compound	symmetry	system	method	remark	isotropic part of the ⁸⁹Y hyperfine tensor [MHz]	axial component b of the ⁸⁹Y hyperfine tensor (where A∥ = a + 2b) [MHz]
cubic Y2O3	Ia-3	Ca on Y's site next to a vacancy of O, charge 0, spin 1/2, on the Y site with 6 O at a mean 2.28 Å, about C1 symmetry, nucleus: Y with 5 O at 2.17 to 2.31 Å, 3.71 Å from the atom with the most spin	r²SCAN on HSE06 geometries	the isotropic part lacks core polarization	-26.6	-4.69